| formula | symmetry | case | measured | functional | remark | result |
|---|---|---|---|---|---|---|
| Nb6RuAu | Pm-3 | - | - | DFT-HSE06 | - | electronic density of states near the Fermi level (within about 0.2 eV) 0.453 states/eV per atom; G_Hill 94.42 GPa; aggregate Young's modulus Y (VRH) 247.7 GPa; single-crystal elastic constant C11 417.2 GPa; single-crystal elastic constant C12 120.8 GPa; single-crystal elastic constant C44 69.24 GPa |
| LuPdSn | P-62m | - | - | DFT-r2SCAN | - | atomic volume 20.8 Å³ per atom |
| PS4Zn2 | I-42m | lattice fixed to that of Cu2PS4 | - | r2SCAN+D3(BJ)-ATM | - | electronic density of states near the Fermi level (within about 0.2 eV) 0.414 states/eV per atom |
| CuGaTe2 | Cm | - | CuGaTe2 (chalcopyrite, I-42d): band gap = 1.23 eV | HSEsol | - | calculated VBM–CBM gap 0.00 eV |
| CaLaZn | I4mm | - | - | SevenNet-l3i5 (machine-learned potential) | - | G_Hill 10.04 GPa; aggregate Young's modulus Y (VRH) 26.18 GPa; single-crystal elastic constant C11 43.19 GPa; single-crystal elastic constant C12 20.53 GPa; single-crystal elastic constant C13 18.17 GPa; single-crystal elastic constant C33 20.24 GPa |
| Ag2BaGa3 | P6/mmm | - | - | DFT-HSE06 | - | calculated VBM–CBM gap 0.00 eV |
| SiGe | Pmma | at 2 GPa | - | GFN1-xTB (tight binding) | - | atomic volume 22.6 Å³ per atom |
| AsPTe3 | P2/m | - | - | rSCAN | doubtful: it includes the strain energy of another functional's geometry | heat of formation 0.12 eV per atom |